Crystal & Space group & Case & Method & Remark & Result \\
\hline
Mg2Cd2ZnS5 & Cm & - & DFT-LDA & doubtful: it includes the strain energy of another functional's geometry & E_form -1.12 eV/atom \\
In₅P₂AsSb₂ & I4̄m2, No. 119 & - & DFT (PBEsol) & without LO-TO splitting & highest phonon wavenumber at q = 0 (without LO–TO splitting) 293 cm-1 \\
CuAuInAlTe4 & I-4 & +1.6% biaxial strain in the (110) plane, other dimensions held & r2SCAN meta-GGA & - & E_strain 5.657 meV per atom; mean biaxial stress (tension positive) 1.810 GPa \\
TiNb2TaC4 & P2/m & - & BEEF-vdW & - & volume per atom 11.0 Å3/atom \\